Computed values

[rev-vdW-DF2] SiHBr3* → SiHBr2* + Br* on Mo(321) (remark: this method missed its lab check; it probably has a faster way to split; no saddle, as the path falls straight to the products; a reactant or product has no intact minimum; further bonds break past the saddle): energy of the proposed path's top relative to the gas-phase reactant = -2.94 eV
[optB88-vdW//rev-vdW-DF2] elementary step O2* → 2O* on Ru(0001) in the presence of 5.9 C2H5* per nm², in-plane cell area 1.02 nm² (remark: the same calculation in rev-vdW-DF2 missed its lab check on clean surfaces' barriers; any barrier to entering the layer is left out; no saddle was found on the path): energy of the proposed path's top relative to the gas-phase reactant = -2.00 eV